Calculated properties

crystal	symmetry	system	theory	remark	result
V_O with added N near the a-HfO2/a-In2O3 interface	-	2.4 Å into the amorphous In2O3 from interface 1	HSE06	one site in one model; a lower structure may be missing; includes a wider rearrangement of the stack; not checked against measurements	passivation reaction energy (negative if exothermic) exchanging atoms with N2 molecules (Fermi level at mid-gap of amorphous In2O3) 1.32 eV; passivation reaction energy (negative if exothermic) from NH3, releasing 3/2 H2 (Fermi level at mid-gap of amorphous In2O3) 2.43 eV
cubic copper	Fm-3m, no. 225	P diffusing interstitially, at the highest saddle for diffusion in three dimensions, P next to 6 Cu, host Cu displaced off the lattice sites	r²SCAN	rough, from a coarse k-mesh	relaxation volume 23.4 Å³
Ti(cyclo[CCHCHCHCHCH])(C6H6) adsorbed on Al-terminated Al3Ti(110)	-	-	optB88-vdW//rev-vdW-DF2	the same calculation in rev-vdW-DF2 missed its lab check	formation energy (against Ti(s), CH4(g) and H2(g)) 11.40 eV
reaction Ru(CH2CHCHCH2)(PhEt)* + O* → Ru(cyclo[C(CHCH3)CHCHCHCHCH])(CH2CHCHCH2)* + OH* on Ru(10-11)	-	PhEt: ethylbenzene	optB88-vdW//rev-vdW-DF2	this method puts whole depositions too far uphill; a bond is so stretched that an adsorbate may be little more than its pieces	reaction energy (each species adsorbed separately) -0.05 eV
4H-silicon carbide	-	(V_Si + H_i) complex, 4H polytype, charge -2, spin 1/2, on the quasi-cubic site of Si, about C1 symmetry, nucleus: Si with 4 C at 1.83 to 1.90 Å, 1.83 Å from the atom with the most spin, the lower in isotropic coupling's size of 2 such	HSE06	the isotropic part lacks core polarization	isotropic ²⁹Si hyperfine coupling a 32.0 MHz; axial ²⁹Si hyperfine coupling b (A∥ = a + 2b) 0.89 MHz
bare Mo(110) surface relative to amorphous SiO2 with 4.1 OH nm⁻²	-	initial uptake of tricarbonyl(trimethylenemethane)ruthenium after the inhibitor butylphosphonic acid (100 Pa; a layer with a one-molecule gap in each cell wherever it stays), precursor at 10 Pa	transition-state theory on r²SCAN+rVV10 (no better than guessing on published processes)	this method missed its lab check on sticking probabilities; first steps on ideal surfaces, not a film's selectivity; one patch of a glass that a learned potential made; the reference surface relaxed to a lower form; the slab has a lower form; this approach missed its lab check on selectivity; uptake on Mo(110) may be too low; uptake on SiO2 may be too high	log10 of the uptake rate on Mo(110) over that on SiO2 (150 °C) -45.0; log10 of the uptake rate on Mo(110) over that on SiO2 (250 °C) -36.7; log10 of the uptake rate on Mo(110) over that on SiO2 (350 °C) -30.9
diamond cubic silicon	Fd-3m, no. 227	Nb_Si defect, charge -1, 2 unpaired electrons, no free-carrier scattering	HSE06 (partly with r²SCAN force constants) + T-matrix and Boltzmann transport	the same calculation in r2SCAN missed its lab check on dopants that give free carriers; leaves out scattering by the defect's spin or reorientation; rough, as it's largely extrapolated to long waves; from a small supercell, whose images affect the defect strongly	lattice thermal conductivity at 300 K (1e21 defects/cm³) 24.5 W/(m K)
cerium-doped tetragonal-phase Hf0.5Zr0.5O2 (P42/nmc), doping level 6.25% of cation sites	-	clamped to the polar phase's (001) plane at -1% biaxial strain, in its own lowest orientation, one quasi-random Hf15Zr15Ce2O64 cell	r²SCAN+rVV10	-	effective coordination number of O 3.3; mean bond length of O 2.152 Å
Al7BN8	Cm	interstitial O, an ordered alloy, in the growth that favours it most, with chemical potentials relative to the elements of -4.03 eV for O	r²SCAN with HSE06 band edges	a lower state may be missing; the host itself is unstable; the chemical potentials are unsure; the guest may have taken a host atom's site; not checked against measurements	formation energy with Fermi level at valence band top (charge +2) -0.08 eV; formation energy with Fermi level at valence band top (charge +1) 0.66 eV; formation energy with Fermi level at valence band top (charge 0) 2.56 eV; formation energy with Fermi level in mid gap 2.56 eV
a free-standing (112) film of 8 cation layers cut from tetragonal (P42/nmc) HfO2	-	indexed on a 3.6 × 3.6 × 5.2 Å cell, with 5 H2O taken up on each face per 36 Å² cell	PBEsol on r²SCAN+rVV10 geometries	not checked against measurements	energy of the crystal that it was cut from relative to the bulk monoclinic (P21/c) phase 134.8 meV per cation
aqueous conversion of [Fe(H3SiO4)(H2O)5]⁺ (octahedral, quintet, ligand bound by 1 O, protonated at O ×3) to [Fe(H3SiO4)(H2O)4]⁺ (trigonal bipyramidal, quintet, ligand bound by 1 O, protonated at O ×3)	-	balanced by liquid water; ligand, in any protonation state: silicate	PBE0-D3(BJ)/SMD//B3LYP-D4 with no outer waters	not checked against measurements	standard Gibbs energy change at 25 °C 0.8 kJ/mol
the gas-phase dissociative electron attachment e⁻ + Mo(MeCp)(CO)(NO) → Mo(MeCp)(CO)⁻ + NO	-	-	ωB97M-V//ωB97X-D3(BJ)	not checked against measurements; a ground state's spin is unsure	thermochemical threshold energy at 0 K 2.38 eV
P in place of one Ni atom in the top plane of the ferromagnetic Ni(100) surface	-	-	RPBE on rescaled rev-vdW-DF2 geometries	the same calculation in rev-vdW-DF2 missed its lab check on pure metals	substitution energy (P taken from gaseous PH3 minus 3/2 H2, Ni returned to ferromagnetic solid Ni) -1.59 eV; segregation energy (from the like site 5.2 Å deep, negative if this site is favored) -0.88 eV
Y-doped rocksalt AlN with 25% of the cation sites substituted	-	stress-free, one quasi-random Al36Y12N48 cell	HSE06 on r²SCAN+rVV10 geometries	the same calculation in r2SCAN+rVV10 missed its lab check	energy relative to the wurtzite phase 379.9 meV per formula unit
clean CoSi2(111) surface with Si–Co–Si trilayer termination	-	surface Si atom (bonded to 3 Co and Si, and to N of the adsorbate; 1.4 Å below the adsorbate-free surface's top heavy atom) beside adsorbed atomic N, coverage 0.91 per nm²	r²SCAN ΔSCF on r²SCAN+rVV10 geometries	its lab check passed, but had no case like this; a bond of the surface opens	core-level Si 2p3/2 binding energy (from the Fermi level, calibrated to one measured line) 99.74 eV; core-level Si 2p3/2 binding-energy shift (relative to the substrate's own line) 0.35 eV; initial-state part of the Si 2p3/2 shift (relative to the substrate's own line) 0.22 eV; final-state (screening) part of the Si 2p3/2 shift (relative to the substrate's own line) 0.13 eV
α-quartz SiO2	P3221	C on Si's site next to C on Si's site, charge +1, spin 1/2, about C1 symmetry, nucleus: C with 3 O at 1.20 to 1.34 Å, part of the defect, 2.62 Å from the atom with the most spin	DD-PBE0 on HSE06 geometries	-	isotropic ¹³C hyperfine coupling a -0.09 MHz; axial ¹³C hyperfine coupling b (A∥ = a + 2b) 0.94 MHz; net spin on the atom (in its Voronoi cell) -0.001 electrons